Simulation summary

Crystal & Symmetry & System & Method & WF [eV] \\
\hline
tetragonal Au1 In4 Pd1 & P4/mmm, #123 & (101) surface plane, thickness t = 11.1 Å & HSE06 & 4.0 \\
rhombohedral Ba1 In1 Rh2 & R-3m, #166 & (11-20) surface plane, thickness t = 6.9 Å & PBEsol & 3.5 \\